First-principles data

Indium impurity atoms dissolved in Ni2Si (No. 62) (rich limits from the elemental reference phases or the onset of spontaneous vacancy formation, neglecting secondary compound phases) was studied in RPBE on r2SCAN geometries (remark: the same calculation in r2SCAN missed its lab check), where its Q (V_Ni mechanism, equilibrium, Ni-rich, from the most stable site) equals 4.65 eV and its activation energy for Ni-vacancy-mediated diffusion at equilibrium under Si-rich conditions, referenced to the most stable site equals 1.57 eV.